LuAgAu₃ (I4/m), random solid solution by r2SCAN meta-GGA => formation energy -0.5 eV per atom
CaMg₂Bi₂ (P-3m1) by r2SCAN+rVV10 with HSE06 band edges => p-type doping limit above the VBM -0.53 eV, depth of the n-type pinning level below E_C -0.06 eV
cubic PbZrO3 (Pm-3m) by r2SCAN meta-GGA => computed direct band gap with SOC 2.49 eV
zinc-blende GaAs (F-43m), As on Ga's site next to interstitial H by HSE06 hybrid DFT => binding energy E_b (Fermi energy at the valence band edge, > 0 is attractive) 0.09 eV, binding energy E_b (Fermi energy at mid-gap, > 0 is attractive) 1.25 eV, binding energy E_b (Fermi energy at the conduction band edge, > 0 is attractive) 1.03 eV, binding energy E_b (neutral pair from neutral constituents, > 0 is attractive) 1.66 eV
V0.75In1.25O3 (C2/c), random alloy by r2SCAN+U => average V–O nearest-neighbor distance 2.06 Å, average In–O nearest-neighbor distance 2.18 Å
BaSr₃F₈ (Pm-3m), missing Sr atom, at the defect's most favorable μ limit by r2SCAN with HSE06 band edges (remark: further charges may be stable) => formation energy ΔE_f with the Fermi level at the center of the bandgap -1.19 eV
Sr₃Te₂S (P-3m1), (10-11) surface, terminated by half a plane of S over Sr, from the bulk band edges by r2SCAN+rVV10 => EA 2.8 eV
Fe₇Co (R-3m), (10-11) surface, terminated by half a plane of Fe over Fe, Fe, Fe and Co by r2SCAN meta-GGA => E_vac − E_F 3.9 eV
ScAs₃S₆ (P2₁/m), (10-1) surface, terminated by As over S and S, from the bulk band edges by HSE06 hybrid DFT => EA 4.1 eV
InVO₄-V, N incorporated on the O sublattice, 4g (0.25, 0.12, 0.61) by r2SCAN with HSE06 band edges => photoluminescence linewidth at 300 K for recombination of a conduction-band electron with the defect in charge state 0 0.62 eV
La2PdGa7 (P4mm), (112) surface, ending in PdGa over La2Ga4 by r2SCAN meta-GGA => E_vac − E_F 3.9 eV
MgZn₃S₄ (I-42m), (001) surface, terminated by half a plane of Zn over 2 S by r2SCAN meta-GGA => direction-averaged surface stress (tensile positive) -0.4 N/m